First-principles data

1. amorphous SiO2 surface with an OH density of 4.1 nm⁻², reaction O-H* + MoO2Cl2 → O-MoO2Cl* + HCl at a full inhibitor layer of (dimethylamino)trimethylsilane (bound by SiMe3(NMe2) + H* → SiC3H9* + C2H7N; 2.8 per nm²), in-plane cell area 1.45 nm², pressure of the gas 10 Pa: transition-state theory on r²SCAN+rVV10 (remark: not checked against measurements; one patch of a glass that a learned potential made; the slab has a lower form; with estimated vibrations) log10 of the net rate per site in s⁻¹, ignoring competing reactions (250 °C) -7.8, log10 of the net rate per site in s⁻¹, ignoring competing reactions (400 °C) -6.3, log10 of the net rate per site in s⁻¹, ignoring competing reactions (550 °C) -5.3